Calculated properties

At the LAK on r2SCAN geometries level, an O atom (bonded to 2 In and 2 Zn; 2.61 Å from the defect) at an O vacancy (charge +2; the missing O was bonded to 2 In and 1 Zn; nearest metals Zn at 2.3 Å, In at 2.3 Å, In at 2.5 Å, Zn at 3.0 Å and Zn at 3.1 Å) in a-InZnO (In:Zn = 5:1) (remark: such values missed their lab check; a learned potential made the glass) shows a NQCC C_Q for ¹⁷O of 1.30 MHz.
At the r2SCAN level, an O atom (bonded to 2 Ga and 1 Zn; 3.97 Å from the defect) at interstitial H (charge -1; as a hydroxyl; nearest metals Zn at 2.7 Å, Ga at 2.7 Å, Ga at 2.9 Å, In at 2.9 Å and Ga at 3.2 Å) in amorphous InGaZnO_x (In/Ga/Zn molar ratio 1/3/2) (remark: such values missed their lab check; a learned potential made the glass; metals trap two of the electrons, and in HSE06 such forms are almost never as stable as charge +1) shows a NQCC C_Q for ¹⁷O of 4.65 MHz and a ηQ of 0.65.
At the HSE06 on r2SCAN geometries level, an O atom (bonded to 2 Ga and 1 Zn; 3.89 Å from the defect) at an O vacancy (charge 0; the missing O was bonded to 2 Ga and 1 Zn; nearest metals Ga at 1.5 Å, Ga at 1.7 Å, Zn at 2.6 Å, Zn at 3.2 Å and Ga at 3.6 Å) in a-GaZnO (Ga:Zn = 2:1) (remark: such values missed their lab check; a learned potential made the glass) shows a NQCC C_Q for ¹⁷O of 5.40 MHz.
According to r2SCAN, an O atom (bonded to 4 In at 2.17 to 2.27 Å) in amorphous InGaZnO_x (In/Ga/Zn molar ratio 3/1/1) (defect-free, quenched sample 6) (remark: such values missed their lab check; a learned potential made the glass) has a NQCC C_Q for ¹⁷O of -2.30 MHz and a ηQ of 0.59.
According to r2SCAN, an O atom (bonded to 2 Ga and 1 Zn at 1.88 to 1.90 Å) in amorphous InGaZnO_x (In/Ga/Zn molar ratio 1/4/1) (defect-free, quenched sample 5) (remark: such values missed their lab check; a learned potential made the glass) has a NQCC C_Q for ¹⁷O of 3.75 MHz and a ηQ of 0.22.
According to HSE06 on r2SCAN geometries, an O atom (bonded to 1 In and 2 Ga at 1.83 to 2.25 Å) in a-InGaO (In:Ga = 2:1) (defect-free, quenched sample 8) (remark: such values missed their lab check; a learned potential made the glass) has a NQCC C_Q for ¹⁷O of 5.70 MHz.
At the LAK on r2SCAN geometries level, an O atom (bonded to 1 In and 3 Ga; 2.86 Å from the defect) at an O vacancy holding two H (charge 0; as two H on metals; the missing O was bonded to 1 In, 2 Ga and 1 Zn; nearest metals Ga at 2.0 Å, Ga at 2.2 Å, In at 2.3 Å, Zn at 2.8 Å and Ga at 3.4 Å) in amorphous InGaZnO_x (In/Ga/Zn molar ratio 2/3/1) (remark: such values missed their lab check; a learned potential made the glass) shows a NQCC C_Q for ¹⁷O of -2.61 MHz.
According to r2SCAN, an O atom (bonded to 3 In; 2.77 Å from the defect) at an O vacancy (charge +2; the missing O was bonded to 2 In, 1 Ga and 1 Zn; nearest metals In at 2.5 Å, Zn at 2.5 Å, In at 2.6 Å, Ga at 3.1 Å and Ga at 3.1 Å) in amorphous In-Ga-Zn oxide (In:Ga:Zn = 3:2:1) (remark: such values missed their lab check; a learned potential made the glass) has a NQCC C_Q for ¹⁷O of 5.31 MHz and a ηQ of 0.43.
At the LAK on r2SCAN geometries level, an O atom (of a hydroxyl; neighbours In at 2.12 Å (which has 5 O), In at 2.14 Å (5 O), In at 2.63 Å (6 O); H at 0.991 Å; 0.99 Å from the defect) at interstitial H (charge +1; as a hydroxyl; nearest metals Ga at 2.6 Å, In at 2.7 Å, In at 2.8 Å, In at 2.9 Å and Zn at 3.3 Å) in amorphous InGaZnO_x (In/Ga/Zn molar ratio 5/1/6) (remark: such values missed their lab check; a learned potential made the glass; the sign means little, as η is near 1) shows a NQCC C_Q for ¹⁷O of -5.79 MHz and a ηQ of 0.84.
According to r2SCAN, an O atom (bonded to 1 Ga and 3 Zn at 1.89 to 2.01 Å) in amorphous Ga-Zn oxide (Ga:Zn = 1:5) (defect-free, quenched sample 5) (remark: such values missed their lab check; a learned potential made the glass) has a NQCC C_Q for ¹⁷O of 2.80 MHz and a ηQ of 0.69.
At the HSE06 on r2SCAN geometries level, an O atom (bonded to 2 In and 1 Zn; to 3 In and 1 Zn without the defect; 2.74 Å from the defect) at an O vacancy (charge 0; the missing O was bonded to 4 In; nearest metals In at 1.4 Å, In at 2.1 Å, In at 2.2 Å, In at 2.5 Å and In at 3.8 Å) in amorphous In-Ga-Zn oxide (In:Ga:Zn = 10:1:1) (remark: such values missed their lab check; a learned potential made the glass; it may ionize in a larger cell) shows a NQCC C_Q for ¹⁷O of -3.56 MHz.
At the LAK on r2SCAN geometries level, an O atom (bonded to 4 In; to 3 In and 1 Ga without the defect; 2.25 Å from the defect) at an O vacancy (charge +2; the missing O was bonded to 2 In and 1 Ga; nearest metals In at 2.0 Å, In at 2.3 Å, Ga at 2.5 Å, In at 3.1 Å and In at 3.4 Å) in amorphous InGaZnO_x (In/Ga/Zn molar ratio 2/1/1) (remark: such values missed their lab check; a learned potential made the glass; includes a lasting rearrangement of the glass) shows a NQCC C_Q for ¹⁷O of -1.21 MHz.
At the LAK on r2SCAN geometries level, an O atom (bonded to 1 In and 2 Zn; to 2 In and 2 Zn without the defect; 3.38 Å from the defect) at interstitial H (charge -1; as a hydroxyl; nearest metals Zn at 2.3 Å, In at 2.4 Å, Zn at 2.5 Å, Zn at 2.6 Å and In at 3.1 Å) in a-InZnO (In:Zn = 1:2) (remark: such values missed their lab check; a learned potential made the glass; it may ionize in a larger cell; metals trap two of the electrons, and in HSE06 such forms are almost never as stable as charge +1; includes a lasting rearrangement of the glass) shows a NQCC C_Q for ¹⁷O of 4.73 MHz.
According to LAK on r2SCAN geometries, an O atom (bonded to 3 Ga; 3.62 Å from the defect) at an O vacancy holding one H (charge -1; as H on metal; the missing O was bonded to 1 In and 2 Ga; nearest metals Ga at 1.7 Å, Ga at 1.8 Å, In at 2.4 Å, Zn at 2.8 Å and Zn at 3.2 Å) in a-InGaZnO4 (remark: such values missed their lab check; a learned potential made the glass; metals trap two of the electrons, and in HSE06 such forms are almost never as stable as charge +1) has a NQCC C_Q for ¹⁷O of 4.77 MHz.
At the HSE06 on r2SCAN geometries level, an O atom (bonded to 1 Ga and 2 Zn at 1.81 to 1.96 Å) in a-GaZnO (Ga:Zn = 1:1) (defect-free, quenched sample 5) (remark: such values missed their lab check; a learned potential made the glass) shows a NQCC C_Q for ¹⁷O of 4.42 MHz.
At the LAK on r2SCAN geometries level, an O atom (bonded to 2 In and 1 Zn; 3.04 Å from the defect) at interstitial H (charge -1; as a hydroxyl; nearest metals Zn at 2.4 Å, Zn at 2.5 Å, In at 2.7 Å, In at 3.0 Å and Zn at 3.1 Å) in amorphous InGaZnO_x (In/Ga/Zn molar ratio 5/1/3) (remark: such values missed their lab check; a learned potential made the glass; it may ionize in a larger cell; metals trap two of the electrons, and in HSE06 such forms are almost never as stable as charge +1) shows a NQCC C_Q for ¹⁷O of 3.80 MHz.
At the r2SCAN level, an O atom (bonded to 2 In and 2 Zn; 3.30 Å from the defect) at interstitial H (charge +1; as a hydroxyl; nearest metals In at 2.5 Å, In at 2.6 Å, Zn at 2.7 Å, In at 2.8 Å and Zn at 2.9 Å) in a-InZnO (In:Zn = 2:1) (remark: such values missed their lab check; a learned potential made the glass; the sign means little, as η is near 1) shows a NQCC C_Q for ¹⁷O of -3.59 MHz and a ηQ of 0.99.
According to LAK on r2SCAN geometries, an O atom (bonded to 2 In and 2 Ga; 3.86 Å from the defect) at interstitial H (charge +1; as a hydroxyl; nearest metals Ga at 2.2 Å, Ga at 2.4 Å, Ga at 2.7 Å, Ga at 2.7 Å and Ga at 2.8 Å) in a-InGaO (In:Ga = 1:2) (remark: such values missed their lab check; a learned potential made the glass; includes a lasting rearrangement of the glass) has a NQCC C_Q for ¹⁷O of -2.46 MHz.
According to LAK on r2SCAN geometries, an O atom (bonded to 1 In, 1 Ga and 1 Zn; to 1 In, 2 Ga and 1 Zn without the defect; 2.37 Å from the defect) at an O vacancy (charge +2; the missing O was bonded to 2 In, 1 Ga and 1 Zn; nearest metals Zn at 2.2 Å, Ga at 2.3 Å, In at 2.5 Å, In at 2.5 Å and Ga at 3.2 Å) in amorphous InGaZnO_x (In/Ga/Zn molar ratio 4/1/1) (remark: such values missed their lab check; a learned potential made the glass; includes a lasting rearrangement of the glass) has a NQCC C_Q for ¹⁷O of 3.11 MHz.
At the HSE06 on r2SCAN geometries level, an O atom (bonded to 3 Ga; 3.86 Å from the defect) at an O vacancy holding two H (charge 0; as two H on metals; the missing O was bonded to 3 Ga; nearest metals Ga at 1.7 Å, Ga at 2.1 Å, Ga at 2.9 Å, Ga at 3.2 Å and Ga at 3.5 Å) in a-Ga2O3 (remark: such values missed their lab check; a learned potential made the glass) shows a NQCC C_Q for ¹⁷O of 5.23 MHz.
At the HSE06 on r2SCAN geometries level, an O atom (bonded to 2 Ga and 1 Zn; 3.35 Å from the defect) at an O vacancy (charge 0; the missing O was bonded to 2 In, 1 Ga and 1 Zn; nearest metals In at 1.7 Å, Zn at 1.9 Å, Ga at 2.1 Å, In at 2.7 Å and Zn at 3.7 Å) in amorphous InGaZnO_x (In/Ga/Zn molar ratio 2/1/3) (remark: such values missed their lab check; a learned potential made the glass) shows a NQCC C_Q for ¹⁷O of 6.08 MHz.
According to r2SCAN, an O atom (bonded to 3 Ga at 1.86 to 1.91 Å) in a-InGaO (In:Ga = 1:5) (defect-free, quenched sample 3) (remark: such values missed their lab check; a learned potential made the glass) has a NQCC C_Q for ¹⁷O of 6.80 MHz and a ηQ of 0.12.
According to HSE06 on r2SCAN geometries, an O atom (bonded to 4 In at 2.14 to 2.20 Å) in a-In2O3 (defect-free, quenched sample 6) (remark: such values missed their lab check; a learned potential made the glass) has a NQCC C_Q for ¹⁷O of 1.59 MHz.
At the r2SCAN level, an O atom (bonded to 1 Ga and 2 Zn; 3.35 Å from the defect) at an O vacancy holding one H (charge +1; as H on metal; the missing O was bonded to 4 Zn; nearest metals Zn at 1.7 Å, Zn at 2.0 Å, Zn at 2.2 Å, Zn at 2.7 Å and Zn at 3.2 Å) in a-GaZnO (Ga:Zn = 1:2) (remark: such values missed their lab check; a learned potential made the glass) shows a NQCC C_Q for ¹⁷O of 5.26 MHz and a ηQ of 0.33.
At the r2SCAN level, an O atom (bonded to 1 In and 2 Zn; 2.67 Å from the defect) at interstitial H (charge -1; as H on metal; nearest metals Zn at 1.6 Å, In at 2.0 Å, In at 2.7 Å, Zn at 2.7 Å and Zn at 2.8 Å) in amorphous In-Zn oxide (In:Zn = 1:1) (remark: such values missed their lab check; a learned potential made the glass; usually not the lowest form at this charge; includes a lasting rearrangement of the glass) shows a NQCC C_Q for ¹⁷O of 5.41 MHz and a ηQ of 0.47.
At the LAK on r2SCAN geometries level, an O atom (bonded to 1 In, 1 Ga and 1 Zn; 2.80 Å from the defect) at an O vacancy (charge +2; the missing O was bonded to 1 In, 1 Ga and 1 Zn; nearest metals Zn at 2.7 Å, Zn at 2.7 Å, Ga at 2.8 Å, In at 3.1 Å and Ga at 3.6 Å) in amorphous InGaZnO_x (In/Ga/Zn molar ratio 2/1/2) (remark: such values missed their lab check; a learned potential made the glass; includes a lasting rearrangement of the glass) shows a NQCC C_Q for ¹⁷O of 4.94 MHz.
According to r2SCAN, an O atom (bonded to 4 In at 2.14 to 2.35 Å) in a-InGaO (In:Ga = 3:1) (defect-free, quenched sample 5) (remark: such values missed their lab check; a learned potential made the glass) has a NQCC C_Q for ¹⁷O of 2.12 MHz and a ηQ of 0.64.
According to r2SCAN, an O atom (bonded to 2 Ga and 1 Zn; 3.68 Å from the defect) at interstitial H (charge -1; as a hydroxyl; nearest metals Zn at 2.5 Å, Ga at 2.5 Å, Ga at 2.5 Å, Ga at 2.6 Å and Ga at 2.8 Å) in a-GaZnO (Ga:Zn = 5:1) (remark: such values missed their lab check; a learned potential made the glass; metals trap two of the electrons; includes a lasting rearrangement of the glass) has a NQCC C_Q for ¹⁷O of 6.33 MHz and a ηQ of 0.15.
At the HSE06 on r2SCAN geometries level, an O atom (bonded to 1 In and 2 Ga at 1.85 to 2.07 Å) in amorphous In-Ga-Zn oxide (In:Ga:Zn = 1:2:1) (defect-free, quenched sample 6) (remark: such values missed their lab check; a learned potential made the glass) shows a NQCC C_Q for ¹⁷O of 6.18 MHz.
At the r2SCAN level, an O atom (bonded to 1 Ga and 2 Zn; to 1 In, 1 Ga and 2 Zn without the defect; 3.46 Å from the defect) at an O vacancy (charge +2; the missing O was bonded to 1 In, 1 Ga and 2 Zn; nearest metals Zn at 2.1 Å, Zn at 2.3 Å, Ga at 2.3 Å, In at 2.6 Å and Ga at 2.9 Å) in amorphous InGaZnO_x (In/Ga/Zn molar ratio 1/1/4) (remark: such values missed their lab check; a learned potential made the glass) shows a NQCC C_Q for ¹⁷O of 2.20 MHz and a ηQ of 0.72.